Simulation summary

[r2SCAN on r2SCAN+rVV10 geometries] hydroxylated β-Ga2O3(010), with 5.8 terminal OH and 5.8 bridging OH per nm², surface Ga atom (bonded to 4 O, and to S of the adsorbate; 1.9 Å below the adsorbate-free surface's top heavy atom) beside the adsorbed product of the step OH* + H2S → SH* + H2O, coverage 0.73 per nm² (remark: the product may have lower forms): atoms-in-molecules (AIM) charge on Ga in the ground state = 1.80 e, Bader charge on core-ionised Ga, counting the hole's positive charge = 2.13 e
[r2SCAN on r2SCAN+rVV10 geometries] SiO2(101) (α-cristobalite, single SiOH: 4.9 nm⁻²), Ga atom (in a molecule with no bond to the surface; bonded to C) of intact adsorbed GaMe, coverage 0.61 per nm² (remark: at best metastable, as a reacted form is lower): atoms-in-molecules (AIM) charge on Ga in the ground state = 0.59 e, Bader charge on core-ionised Ga, counting the hole's positive charge = 1.15 e, Bader electrons gained by the adsorbate upon core-hole creation (overestimates the charge transfer) = 0.23
[r2SCAN on r2SCAN+rVV10 geometries] amorphous InGaZnO4 with a surface OH density of 6.9 nm⁻², surface Ga atom (bonded to 5 O; 4.8 Å below the adsorbate-free surface's top heavy atom) beside the adsorbed product of the step O-H* + O-Ta(NMe2)4* → (O)2Ta(NMe2)3* + HNMe2 (earlier: Ta(NMe2)5 binds at O-H and loses NMe2 as HNMe2), coverage 0.86 per nm² (remark: one small patch, and a learned potential made the glass; the surface is metastable, as it has a lower form; the product may have lower forms): atoms-in-molecules (AIM) charge on Ga in the ground state = 1.87 e, Bader charge on core-ionised Ga, counting the hole's positive charge = 2.24 e
[r2SCAN on r2SCAN+rVV10 geometries] bare GaN(10-10), surface Ga atom (bonded to 3 N, and to O of the adsorbate; 0.1 Å below the adsorbate-free surface's top heavy atom) beside reacted AlMe2(OiPr) (split into C4H10AlO (on Ga and N) and CH3 (on Ga)), coverage 1.01 per nm² (remark: other products may be lower): atoms-in-molecules (AIM) charge on Ga in the ground state = 1.65 e, Bader charge on core-ionised Ga, counting the hole's positive charge = 1.97 e
[r²SCAN] GaP (gallium monophosphide), O–vacancy defect pair (O_{P}–V_{Ga}), charge -2: Ga Bader charge averaged over 3 atoms located 2.6 Å from the center of the defect = 1.03 e, Q_P (Bader, single atom at r = 2.9 Å from the defect centre) = -0.69 e, P Bader charge averaged over 2 atoms located 3.0 Å from the center of the defect = -0.69 e, Ga Bader charge averaged over 6 atoms located 4.0 Å from the center of the defect = 0.77 e, P Bader charge averaged over 3 atoms located 4.6 Å from the center of the defect = -0.81 e
[r2SCAN on r2SCAN+rVV10 geometries] bare GaAs (110) substrate, surface Ga atom (bonded to 2 As, and to F and N of the adsorbate; 0.2 Å below the adsorbate-free surface's top heavy atom) beside reacted NF3 (split into FN (on As and Ga) and 2 × F (on Ga)), coverage 0.74 per nm² (remark: other products may be lower): atoms-in-molecules (AIM) charge on Ga in the ground state = 1.25 e, Bader charge on core-ionised Ga, counting the hole's positive charge = 1.34 e